Computed values

* Ba₂Cl₃F (Pn3̄m): PET-OMAD-S (machine-learned potential) (remark: doubtful: the cell and its end members may not have kept one structure) energy of mixing from BaF2 and BaCl2 in the Fm-3m structure 117.8 meV/atom